Simulation summary

[hybrid DFT (HSE06)] vanadium diphosphide (C2/m): calculated energy gap = 0.0 eV
[WC] GaAl5P5As (Cm): calculated energy gap = 1.4 eV
[ωB97X] Pb6CdSe7 (I4/mmm), (110) plane strained biaxially by +0.5% (remark: doubtful: the k-mesh, or the interpolation on it, may be too coarse): calculated energy gap = 7.7 eV
[OFR2] Co2AlGe2 (P-3m1): calculated energy gap = 0.0 eV
[hybrid DFT (HSE06)] RuMoCN (Amm2): calculated energy gap = 0.0 eV
[GLLB-SC] CsRbLiRhBr6 (P3m1), (11-20) plane strained biaxially by +1.5%: calculated energy gap = 2.8 eV
[hybrid DFT (HSE06)] SrZrBi2O8 (C2/m): calculated energy gap = 1.7 eV
[TASK] Cd2Zn3Se4Te (Imm2), with the lattice vectors of Mg2Zn3Se4Te: calculated energy gap = 2.0 eV
[r²SCAN0] SiGe9 (I-4m2), +0.8% uniaxial strain along [110]: calculated energy gap = 1.6 eV
[hybrid DFT (HSE06)] Zr2TiGeO8 (Imm2): calculated energy gap = 3.8 eV
[hybrid DFT (HSE06)] YScNb2O8 (P2): calculated energy gap = 5.2 eV
[DFT (r2SCAN)] rock salt zinc oxide, ε = +1% along [001], all other strain components zero: calculated energy gap = 1.5 eV [experiment: unstrained ZnO (phase not stated): band gap 3.37 eV (direct, bulk, approximate)]
[evGW0@PBEsol] MgCd5S2Te4 (P3m1), at 3 gigapascals: calculated energy gap = 1.0 eV
[hybrid DFT (HSE06)] Ga2Al2PSb3 (Pmm2): calculated energy gap = 0.8 eV
[vdW-DF-cx] NbTaAl (Imma): calculated energy gap = 0.0 eV
[hybrid DFT (HSE06)] La2ZnGa (Pmm2): calculated energy gap = 0.0 eV
[WC] ordered Cd0.5Hg0.5S (P3m1), superlattice, 2/2 stacking (remark: doubtful: the gap is so narrow that the bands may be crossed or inverted): calculated energy gap = 0.1 eV
[DFT (PBEsol)] Al2Si2O7 (C2/m), with the lattice vectors of Sc2Si2O7: calculated energy gap = 3.6 eV
[hybrid DFT (HSE06)] CaPdO3 (Cmcm): calculated energy gap = 2.5 eV
[MVS] RbK2InCl4 (P2/m), (001) plane strained biaxially by -0.75%: calculated energy gap = 3.7 eV
[r²SCAN+D3(BJ)-ATM] tetradymite-type Bi2Te2Se (R-3m), -1.5% uniaxial strain along [1-100]: calculated energy gap = 0.6 eV [experiment: Bi2Te2Se (R-3m): band gap 0.3 eV (n-type)]
[HSEsol] antiperovskite Co3MgC: calculated energy gap = 0.0 eV
[M06-SX] NaSr2LaSe4 (P2/m), (001) plane strained biaxially by -1%: calculated energy gap = 2.4 eV
[hybrid DFT (HSE06)] CaRuO4 (I41/a), +0.5% biaxial strain in the (001) plane: calculated energy gap = 2.1 eV